Computed values

Task: estimate the DFT (PBE) result for PrMn$_8$Co$_4$ [I4/mmm].
Answer: cell parameter a 8.404 Å and c 4.703 Å

Q: What does MACE-MPA-0 (machine-learned potential) give for Ge$_2$HfTiO$_6$ [P4/mmm]?
A: The volume per atom is 12.9 Å³ per atom.

Task: estimate the PBE+D3(BJ) result for WMoSe$_4$ [Pmma] (+1% (100) biaxial strain).
Answer: volume per atom 20.1 Å³ per atom

Q: What does DFT (LDA) give for MgZnTe2 [Pmn21] (remark: doubtful: it includes the strain energy of another functional's geometry)?
A: The formation energy from the elements is -0.57 eV/atom.